DFT results

bare (111)-oriented platinum surface, ordered monolayer of C6H6O (R-OH → RO* + ½ H2, R = phenyl), molecules packed at 4.28 per nm², 2 to a cell by rev-vdW-DF2 (remark: not checked against measurements) → reaction energy per molecule (from the uncoated surface and the gas, negative if favourable) -0.12 eV, reaction energy per area (from the uncoated surface and the gas, negative if favourable) -0.5 eV/nm², work function of the uncoated surface 5.99 eV
Rh at the bcc Mo Σ9 (114)[1-10] symmetric tilt GB, Mo substitutional site, 1.9 Å off the boundary plane, 1 solute/0.84 nm² by r2SCAN (remark: this method missed its lab check) → segregation energy from a substitutional site in bulk Mo (negative if bound) -0.78 eV
V_O–Cl complex near the Si(001)/Si₄O₅N₂ interface, 0.3 Å from interface 1 on the amorphous Si₄O₅N₂ side by r2SCAN (remark: one site in one model; its depth differs with its charge; not checked against measurements) → passivation reaction energy (negative if exothermic) exchanging atoms with Cl2 molecules (Fermi level at mid-gap of Si) -0.81 eV, passivation reaction energy (negative if exothermic) from HCl, releasing 1/2 H2 (Fermi level at mid-gap of Si) 0.16 eV
densified non-crystalline SiO₂, reaction Si-O + HCl → Si-Cl + H-O of one molecule with one Si-O bond, at one Si–O–Si linkage of 123°, 1.65 Å breaking bond selected for a low-energy final state, target Si bonded to 4 O, leaving O to 2 Si by r2SCAN on r2SCAN+rVV10 geometries (remark: not checked against measurements; the glass is a bond-switching model) → energy of the molecule beside the bond before it reacts (relative to the free gas and the empty glass) 0.83 eV